Simulation summary

layer of atomic F on the Ru/Si-terminated CsCl-type RuSi(110) surface, F coverage of 9.6 atoms/nm² by r²SCAN+rVV10 on rescaled rev-vdW-DF2 geometries (remark: the same calculation in rev-vdW-DF2 missed its lab check on pure metals; metastable, as a structure with another adatom moved lies lower) → integral adsorption energy per F atom relative to gaseous HF − ½ H2, negative if exothermic -0.76 eV